Computed values

NiCoMn₂Ba₂P₄ (C222) was studied in r2SCAN, where its density equals 5.768 g/cm³, its mean distance to the nearest neighbour equals 2.422 Å, its lattice constant a equals 5.355 Å, its lattice constant b equals 12.57 Å, its lattice constant c equals 5.355 Å and its mean distance from Co to its 4 nearest neighbours equals 2.182 Å.
AgZnRh₄Sc₂B (I4mm) was studied in r2SCAN, where its density equals 8.720 g/cm³, its mean distance to the nearest neighbour equals 2.242 Å, its lattice constant a equals 5.879 Å, its lattice constant c equals 7.553 Å, its mean distance from Zn to its nearest neighbour equals 2.159 Å and its mean distance from Ag to its nearest neighbour equals 2.141 Å.
Within HSE06, Li2PbMnCl6 (R-3) is found to have a density of 3.326 g/cm³, a mean distance to the nearest neighbour of 2.523 Å, a lattice constant a of 6.461 Å, a lattice constant c of 20.25 Å and a mean distance from Li to its 6 nearest neighbours of 2.600 Å.
Within r2SCAN, Al₄N₂AsP (Cc) is found to have a density of 3.342 g/cm³, a mean distance to the nearest neighbour of 2.026 Å, a lattice constant a of 6.906 Å, a lattice constant b of 12.49 Å, a lattice constant c of 6.554 Å and a β of the conventional cell of 121.8 °.
barium gallate (BaGa₂O₄) (Fd-3m) was studied in r2SCAN, where its density equals 5.998 g/cm³, its mean distance to the nearest neighbour equals 2.114 Å, its lattice constant a equals 9.105 Å and its mean distance from Ga to its 6 nearest neighbours equals 2.071 Å.
Within r2SCAN, cobalt metastannate (CoSnO₃) (R-3) is found to have a density of 6.589 g/cm³, a mean distance to the nearest neighbour of 2.042 Å, a lattice constant a of 5.303 Å, a lattice constant c of 14.01 Å and a mean distance from Sn to its 6 nearest neighbours of 2.087 Å.
Within r2SCAN, Ge₃Sn₃Si₂ (Cm) is found to have a density of 4.985 g/cm³, a mean distance to the nearest neighbour of 2.479 Å, a lattice constant a of 8.403 Å, a lattice constant b of 8.415 Å, a lattice constant c of 7.266 Å and a β of the conventional cell of 125.2 °.
Sn₃Ag₄Ba₂Ge (Amm2) was studied in r2SCAN, where its density equals 7.252 g/cm³, its mean distance to the nearest neighbour equals 2.893 Å, its lattice constant a equals 6.786 Å, its lattice constant b equals 6.799 Å, its lattice constant c equals 11.27 Å and its mean distance from Sn to its 5 nearest neighbours equals 2.841 Å.
Na2Li2NpO5 (Cm) was studied in PBEsol, where its density equals 5.415 g/cm³, its mean distance to the nearest neighbour equals 2.069 Å, its lattice constant a equals 10.06 Å, its lattice constant b equals 4.486 Å, its lattice constant c equals 7.124 Å and its β of the conventional cell equals 134.1 °.
Ti2V3Al (Amm2) was studied in r2SCAN, where its density equals 5.125 g/cm³, its mean distance to the nearest neighbour equals 2.556 Å, its lattice constant a equals 3.078 Å, its lattice constant b equals 4.491 Å, its lattice constant c equals 12.92 Å and its mean distance from V to its 8 nearest neighbours equals 2.652 Å.
Ga₂CaB₂O₇ (R-3c) was studied in r2SCAN, where its density equals 3.137 g/cm³, its mean distance to the nearest neighbour equals 1.551 Å, its lattice constant a equals 4.887 Å, its lattice constant c equals 48.08 Å and its mean distance from Ga to its 4 nearest neighbours equals 1.838 Å.
Within PBEsol, VCa₆S₇O (I4mm) is found to have a density of 2.631 g/cm³, a mean distance to the nearest neighbour of 2.516 Å, a lattice constant a of 7.794 Å, a lattice constant c of 11.05 Å, a mean distance from O to its nearest neighbour of 1.689 Å and a mean distance from S to its nearest neighbour of 2.577 Å.